[HSE06] ZnNaKO2(001) surface in #15, 4.4-Å-thick slab: ionization energy = 4.53 eV
[HSE06] ZnKSb(11-20) surface in #194, 4.5-Å-thick slab: ionization energy = 4.01 eV
[r2SCAN+SOC] Pb2MgSSe2(100) surface in #44, 4.1-Å-thick slab: ionization energy = 5.02 eV
[LDA] In2SnTeO8 in Cmmm, (010) surface, 10.5 Å film: ionization energy = 7.58 eV